Simulation summary

Al2MgO4 spinel (#227), Ru substitutional on Mg
functional: DD-RSH-CAM
remark: less sure for a partly filled d or f shell; the host's gap may be too wide
E(2+/1+) - E_VBM: 2.88 eV
E_CBM - E(2+/1+): 6.35 eV
E(1+/0) - E_VBM: 4.62 eV
E_CBM - E(1+/0): 4.61 eV
E(0/1−) - E_VBM: 6.95 eV
E_CBM - E(0/1−): 2.28 eV

first intermediate in the aqueous cleavage of the Si-O bond of Si(OSi(OH)3)2(OH)-OSi(OH)3 (a cluster model of SiO2) by H3PO4, 3 further explicit waters, etchant at 1 mol/L, associative path; at this point: adduct
functional: B3LYP-D4/C-PCM
interatomic distance r(Si-O) for the bond to the departing group: 1.664 Å

Al2O3 on (0001) 4H-SiC, O vacancy (charge +2; 1.8 Å into the amorphous Al2O3 from the interface at the C face (000-1) of 4H-SiC; nearest its centre are O at 2.1 Å, Al at 2.1 Å and O at 2.5 Å) in a stack
functional: PBEsol on HSE06 geometries
remark: atoms' shifts narrowly missed their lab check; one small model of the interface; includes a wider rearrangement of the stack; atoms move off their sites
initial-state shift in the 1s binding energy of one oxygen atom caused by the defect centered 3.2 Å away: -0.24 eV
initial-state shift in the 1s binding energy of one carbon atom caused by the defect centered 3.3 Å away: 0.98 eV
initial-state shift in the 1s binding energy of one oxygen atom caused by the defect centered 3.3 Å away: 0.51 eV
initial-state shift in the 1s binding energy of one carbon atom caused by the defect centered 3.5 Å away: 0.44 eV
initial-state shift in the 2p binding energy of one aluminum atom caused by the defect centered 3.5 Å away: 0.27 eV

H diffusion into the stepped Rh(211) surface, 1.4 H atoms/nm², from the lowest-energy site within 2.15 Å below the surface to the lowest-energy site at a depth of 2.15–4.3 Å
functional: BEEF-vdW on rescaled rev-vdW-DF2 geometries
remark: the same calculation in rev-vdW-DF2 missed its lab check
E_a (overall, without ZPE): 0.50 eV

CoSi (#198), substrate-free layer, 1.75 nm thick, parallel to the (100) plane, 32 at. layers, each face Co/Si-term. and cut 0.87 Å above next Co/Si layer, ordered H(ads) on top face, 5.2 at./nm², T = 300 K, I ∥ higher-conductance in-plane <100>
functional: RPBE on rescaled r²SCAN geometries
remark: not checked against measurements; functionals differ widely on its moments
ballistic conductance per unit width for a Fermi level shift of -0.2 eV: 6.13 G₀/nm
ballistic conductance per unit width for a Fermi level shift of -0.1 eV: 4.80 G₀/nm
ballistic conductance per unit width for a Fermi level shift of +0.1 eV: 4.74 G₀/nm
ballistic conductance per unit width for a Fermi level shift of +0.2 eV: 4.80 G₀/nm

Al4AsSb3 (#215), Re substitutional on Al, alloy with ordered site occupancies
functional: HSE06
remark: spin-orbit coupling matters here, and is left out; less sure for a partly filled d or f shell
E(1+/0) - E_VBM: 0.35 eV
E_CBM - E(1+/0): 1.07 eV
E(0/1−) - E_VBM: 1.21 eV
E_CBM - E(0/1−): 0.22 eV

wurtzite ZnO (P63mc), Sn on Zn's site next to interstitial H, in its lowest form at each charge
functional: DD-r²SCAN
remark: not checked against measurements
minimum principal component of the elastic dipole tensor, charge state +1, Fermi level at the valence band maximum (positive for expansion): 11.3 eV
middle of the three eigenvalues of the elastic dipole P, charge state q = +1, Fermi level pinned at the VBM, P > 0 for expansion: 12.8 eV
P_1 in the +1 charge state for E_F = E_v (elastic dipole principal values ordered P_1 ≥ P_2 ≥ P_3, positive for dilatation of the crystal): 18.1 eV

diamond cubic Si, B–Cr complex (B_Si–Cr_i), charge 0, C3v symmetry, local vibrational mode: the only one found about its light atoms
functional: RPBE at r²SCAN's lattice
remark: further local modes may be missing
harmonic mode frequency ω (64-site supercell, Brillouin zone sampled at one point): 680 cm-1

Pca2₁ HfO2 with 12.5% Sc on cation sites, compensated by vacancies on 3.12% of O sites, -2% biaxially strained (111) film, disorder represented by a single Hf28Sc4O62 SQS, concerted polarization flip along the tetragonal pathway
functional: HSE06 on r²SCAN+rVV10 geometries
remark: includes an atom's hop to another site; the tetragonal structure is distorted
calculated bandgap (at the transition state): 5.53 eV

alpha-Al2O3 (#167), Zr–H complex (Zr_Al–H_i), charge -2, spin 1, about C3 symmetry, nucleus: Al with 6 O at 1.83 to 2.02 Å, 3.44 Å from the atom with the most spin, mean of 3 alike
functional: HSE06
²⁷Al C_Q: -7.75 MHz
asymmetry of the EFG tensor: 0.15
Voronoi atomic spin population ρ: 0.004 electrons
local s-channel spin population (PAW-sphere projection): 0.001 electrons
N_p↑ − N_p↓ in the atom's PAW sphere: 0.001 electrons
integrated d spin density inside the atomic PAW sphere: 0.001 electrons

lithium and tantalum co-doped AlN, rocksalt phase, at 4.17% and 4.17% of the cation sites, respectively, fully relaxed Al44Li2Ta2N48 supercell, one special quasi-random structure
functional: r²SCAN+rVV10
effective number of nearest neighbors of N: 5.9
average length of bonds to N: 2.026 Å

amorphous indium gallium oxide with an atomic In:Ga ratio of 2:1, Ga atom (bonded to 5 O at 1.87 to 2.07 Å), non-defective cell, melt-quench realization 4
functional: r²SCAN with semicore states
remark: such values missed their lab check; a learned potential made the glass
⁷¹Ga quadrupole coupling C_Q (eQV_zz/h): 32.1 MHz

amorphous In-Zn oxide (In:Zn = 5:1), O atom (bonded to 2 In and 2 Zn at 2.05 to 2.18 Å), defect-free, quenched sample 6
functional: LAK on r²SCAN geometries
remark: such values missed their lab check; a learned potential made the glass
¹⁷O quadrupole coupling C_Q (eQV_zz/h): -1.48 MHz

gaseous InS, name: indium monosulfide
functional: G0W0@ωB97X-D3(BJ)//ωB97X-D3(BJ)
remark: not checked against measurements
E_B of occupied level 7 (numbered from the HOMO, degenerate levels grouped): 20.1 eV
E_B of occupied level 8 (numbered from the HOMO, degenerate levels grouped): 25.3 eV
E_B of occupied level 9 (numbered from the HOMO, degenerate levels grouped): 25.5 eV

cubic O3Sc2 (#206), migration of the Zr interstitial, path: the lowest for long-range travel, charge +4
functional: PBEsol
remark: not checked against measurements
lowest eigenvalue of the saddle-point elastic dipole tensor relative to the orientation-averaged ground state (positive for lattice expansion): 4.1 eV
second-largest eigenvalue of the migration dipole tensor P_sad − ⟨P_gs⟩, ground state averaged over its orientations, positive sign for dilation: 10.3 eV
largest principal value of the saddle-point elastic dipole tensor relative to the orientationally averaged ground-state dipole tensor (positive for lattice expansion): 12.7 eV

amorphous In-Ga-Zn-O (In:Ga:Zn = 3:2:1), Ga atom (bonded to 4 O; 3.57 Å from the defect) at an O vacancy holding one H (charge +1; as H on metal; the missing O was bonded to 1 In, 1 Ga and 2 Zn; nearest metals In at 2.0 Å, Zn at 2.1 Å, Zn at 2.3 Å, Ga at 2.5 Å and In at 3.6 Å)
functional: LAK on r²SCAN geometries
remark: such values missed their lab check; a learned potential made the glass; includes a lasting rearrangement of the glass
⁷¹Ga quadrupole coupling C_Q (eQV_zz/h): 15.0 MHz